Computed values

Mg6Ag2Pd (P-3m1) by rMS-RPBEl => energy of formation -0.28 eV per atom
monoclinic NaHTe (P21/m) by DFT (LDA) => hole mass (harmonic mean over directions) 0.547 m_e
tetragonal calcium thioaluminate (I422) by HISS => elastic Debye temperature 380.3 K
Ba2GeSe4 (Ama2) by DFT-r2SCAN => longest distance from Ba to its first shell of neighbours 3.878 Å
rhombohedral Ba2OsBiO6 (R-3), at 1.5 GPa by DFT-HSE06 (remark: not the ground state) => net moment 0.30 μB per atom
rhombohedral WCo3Si4 (R3) by DFT-HSE06 => lowest optical phonon at the zone centre (negative if imaginary) 162.0 cm⁻¹
cubic Rb4ClBr3 (Pm-3m) by DFT-r2SCAN => density 3.179 g/cm³, mean distance to the nearest neighbour 3.428 Å, lattice constant a 6.857 Å, mean distance from the Rb site to its 6 nearest neighbours 3.428 Å
Ni2Si (Fm-3m), on the lattice of Ir2Si by HSEsol => calculated band gap 0.00 eV [measured: unstrained Ni2Si (Pnma): band gap 0 eV (metallic, no gap)]
Sn5Pb2Si3 (R3m) by DFT-PBEsol (remark: without LO-TO splitting) => top optical phonon 417 cm⁻¹
tetragonal Cs2CdZrO4 (I-4) by DFT (LDA) => energy of formation -2.25 eV per atom
tetragonal magnesium indium selenide (I-42m) by DFT-PBEsol => volume 27.7 Å³ per atom
La2MgZnN (P4/mmm), at 1.5 GPa by DFT-r2SCAN => lowest optical phonon at the zone centre (negative if imaginary) -48.72 cm⁻¹
orthorhombic Mg2AlSi (Amm2), at the lattice parameters of Mg2GaSi by r²SCAN-L => density of states within about 0.2 eV of the Fermi level 0.217 states/eV per atom, mean Fermi velocity 8.291 10⁵ m/s
hexagonal BaLiSn (P63/mmc) by DFT-r2SCAN (remark: doubtful: it relaxed to a cell whose proportions differ from the given one's by over 8%) => lowest optical phonon at the zone centre (negative if imaginary) 36.30 cm⁻¹
β-magnesium silver antimonide by CHGNet 0.3.0 (machine-learned potential) (remark: without LO-TO splitting) => top optical phonon 117 cm⁻¹
trigonal Zr2SSeTe2 (P3m1) by r²SCAN+D3(BJ) => energy of formation -1.39 eV per atom